Compound, Symmetry, Case, Method, Remark, Formation energy [eV]
CaPtAuAl2, P4/nmm, "neutral N interstitial, 30-atom cell, from the pure elements", hybrid DFT (HSE06), doubtful: it includes the strain energy of another functional's geometry, 0.3